WS2, two-dimensional (2D) nanosheet, uniaxially strained by +4.5% along a shortest lattice vector, transverse dimensions unchanged by PBE -> average nearest-neighbour interatomic distance 2.414 Å, z_max − z_min of the atomic positions 3.094 Å, shortest S–neighbor distance in the first coordination shell 2.414 Å, longest S–neighbour distance in the first coordination sphere 2.446 Å
hexagonal ZrCrN2 (P-6m2) by SevenNet-0 (machine-learned potential) (remark: not the ground state) -> E_f -0.9 eV per atom
SbTaO4 (Cmmm) by r²SCAN (remark: doubtful) -> hole effective mass m_h* harmonically averaged over directions 1.210 m0
tetragonal BaCaCr2O6 (P4/mmm), ferromagnetically ordered by PBEsol -> DOS near E_F (about ±0.2 eV) 0.704 states/eV per atom, spin polarization near E_F 86.47 %, largest single-site spin moment (m_max) 1.480 μ_B
tetragonal La3RuAl2O9 (P4/mmm) by PBE (remark: doubtful) -> largest single-site spin moment (m_max) 0.234 μ_B
rhombohedral Pb2CGe (R3m) by PET-OMAD-S (machine-learned potential) -> elastic tensor component C44 19.67 GPa, Poisson's ratio ν_H in the Hill approximation 0.339, longitudinal sound velocity v_l (polycrystalline) 2.983 km s⁻¹, S-wave velocity of the polycrystalline material 1.474 km s⁻¹, θ_D^el 169.4 K
trigonal ordered Ga0.5Al0.5N (P3m1) by PET-OMat-S+D3(BJ) (machine-learned potential) -> energy difference ΔE with respect to the C2/m phase -177.9 meV per atom
HfS2, two-dimensional (2D) nanosheet by rev-vdW-DF2 -> electron affinity χ 5.3 eV
rhombohedral LiBiPb2O6 (R3), (0001)-plane biaxial strain: -1% by PBEsol -> V/N 14 Å³/atom
orthorhombic Al3P2As (Imm2) by PBE -> hole effective mass m_h* harmonically averaged over directions 0.309 m0, G_VRH 44.62 GPa, VRH-averaged elastic modulus E 112.3 GPa, Poisson's ratio ν_H in the Hill approximation 0.258, estimated Vickers hardness (empirical correlation) 6.738 GPa
orthorhombic Na2CoGeO4 (Pmn2_1), (100)-plane biaxial strain: +2% by SevenNet-l3i5 (machine-learned potential) -> strain energy E_s 4.422 meV per atom, average in-plane stress (tensile positive) 2.528 GPa
TiReS3Se (P3m1), -3% biaxial strain in the (0001) plane by PBE+D3(BJ) -> V/N 17 Å³/atom
Nb2CSn MAX phase (P63/mmc) by LAK -> DOS near E_F (about ±0.2 eV) 0.408 states/eV per atom
rhombohedral ordered Cs0.5Na0.5F (R-3m) by PBE (remark: doubtful) -> hole effective mass m_h* harmonically averaged over directions 2.279 m0
orthorhombic CrTiCN (Pmmm) by PBE -> longest C–neighbour distance in the first coordination sphere 2.124 Å
orthorhombic PtPdSi2 (Pmc2_1), (010)-plane biaxial strain: +1.2% by PBE -> unit-cell parameter a 3.600 Å, b-axis length 6.014 Å, c-axis length 5.692 Å, density 9.639 g/cm³, average nearest-neighbour interatomic distance 2.451 Å, shortest Pd–neighbor distance in the first coordination shell 2.467 Å